Calculated properties

CrCaO<sub>4</sub> [I4<sub>1</sub>/amd], neutral vacancy on the Ca sublattice, 36-atom cell, from the pure elements by r2SCAN+rVV10 (remark: doubtful: it includes the strain energy of another functional's geometry) => defect formation enthalpy ΔH<sub>f</sub> 12.37 eV
(010)-oriented ordered In<sub>0.75</sub>Ga<sub>0.25</sub>N surface [Cm], 8.7 Å film by PET-OMat-S (machine-learned potential) => γ<sub>surf</sub> 1.25 J/m²